According to HSE, the (010) face of PtPd5GeSi2 (Amm2) (thickness t = 5.6 Å) (remark: doubtful: the k-mesh, or the interpolation on it, may be too coarse) has a work function Φ of 4.62 eV.
According to r²SCAN, the (110) face of CuAl5 (Pmmm) (thickness t = 11.2 Å) has a work function Φ of 4.20 eV.
According to LDA, the (110) surface of Rh2ZnGe (P4/mmm) (4.2 Å film) has a work function Φ of 5.06 eV.
At the LDA level, the (10-10) face of CaLa2Te3 (P-3m1) (thickness t = 11.7 Å) shows a work function Φ of 3.48 eV.